Calculated properties

VS2 [Pa-3]
functional: r2SCAN+D3(BJ)
remark: doubtful: a missing or small moment may come from starting with too little spin, or none
ΔE vs. 1T structure: 27.57 meV/atom

SiTe2 [Pa-3]
functional: LDA
remark: doubtful: it includes the strain energy of another functional's geometry
ΔE vs. 1T structure: 120.0 meV/atom

CrS₂ (chromium disulfide) [Fd-3m, No. 227]
functional: r²SCAN
remark: doubtful: it includes the strain energy of another functional's geometry
ΔE vs. 1T structure: 21.76 meV/atom

2H-tantalum ditelluride [P6₃/mmc, No. 194]
functional: RPA@r2SCAN
ΔE vs. 1T structure: -26.88 meV/atom